Computed values

Crystal, System, Theory, Remark, Hf 4f7/2 BE shift from the substrate signal [eV], "Hf 4f7/2 CLS in the initial-state approximation, relative to the substrate peak [eV]", Hf 4f7/2 final-state shift vs. the substrate line [eV]
clean m-HfO₂(001), "surface Hf atom (bonded to 5 O, and to F of the adsorbate; 0.9 Å below the adsorbate-free surface's top heavy atom; one of 3 alike) beside reacted ClF3 (split into ClF (on O) and 2 × F (on Hf)), 0.95 nm⁻² coverage", r²SCAN ΔSCF on r²SCAN+rVV10 geometries, "its lab check passed, but had no case like this; the surface is metastable, as it has a lower form; other products may be lower; less sure for a transition metal in a compound", 0.17, 0.00, 0.17